Computed values

O vacancy near the interface of a SiO₂ layer on the polar faces of GaN, 1.1 Å into the amorphous SiO2 from interface 2, the N face, (000-1), of GaN against SiO2, total charge 0, reaction: Si-Si + H2O → Si-OH + H-Si by r²SCAN (remark: one path at one site in one model; an end point may not be fully relaxed; not checked against measurements) → energy of the initial state with respect to the neutral site plus free H₂O -0.36 eV, TS energy referenced to the separated reactants, neutral site and gas-phase H₂O 1.64 eV
regular Al–O bond in the interfacial region of Al₂O₃ on 4H-SiC(0001), 1.3 Å into the amorphous Al2O3 from interface 1, the Si face, (0001), of 4H-SiC against Al2O3, total charge 0, reaction: Al-O + H2O → Al-OH + H-O by HISS (remark: one path at one site in one model; an end point may not be fully relaxed; not checked against measurements) → energy of the initial state with respect to the neutral site plus free H₂O -0.31 eV, final-state energy on the reaction path, measured from the unreacted neutral site and isolated H₂O 0.81 eV
a regular Si-Si bond near the interface of SiO2 on relaxed Si0.5Ge0.5(001), 0.7 Å into the Si0.5Ge0.5 from interface 2, total charge 0, reaction: Si-Si + H2O → Si-OH + H-Si by HISS (remark: one path at one site in one model; not checked against measurements) → energy of the initial state with respect to the neutral site plus free H₂O 0.18 eV, TS energy referenced to the separated reactants, neutral site and gas-phase H₂O 2.28 eV, final-state energy on the reaction path, measured from the unreacted neutral site and isolated H₂O 0.44 eV
O vacancy near the SiO₂ interface on the polar faces of 4H-SiC (model 3), 0.6 Å into the amorphous SiO2 from interface 2, the C face, (000-1), of 4H-SiC against SiO2, total charge 0, reaction: Si-C + H2O → Si-OH + H-C by r²SCAN (remark: one path at one site in one model; the bonds that change differ from those named; may include a change elsewhere in the stack; not checked against measurements) → energy of the initial state with respect to the neutral site plus free H₂O -0.28 eV, TS energy referenced to the separated reactants, neutral site and gas-phase H₂O 2.75 eV, final-state energy on the reaction path, measured from the unreacted neutral site and isolated H₂O -0.43 eV